DFT results

compound, symmetry, system, theory, electron affinity [eV]
Ga3Al2N2As3, R3m, "(11-20) surface, 7.3 Å film", DFT-HSE06, 3.64
As1 Au2 Rb1 S4, "I222, orthorhombic", "(100) face, 9.3 Å thick layer", DFT-PBEsol, 4.35
germanium monoxide (GeO), "Pmn2_1, orthorhombic", "2D sheet, 1-layer", DFT-HSE06, 2.63
La1 O6 Sb1 Zr1, "P312, trigonal", "(11-20) face, 8.1 Å thick layer", HSE12s, 3.44